Computed values

[r²SCAN] AgAlSnSe4 in I-4, (110) surface: surface energy γ = 0.6 J m-2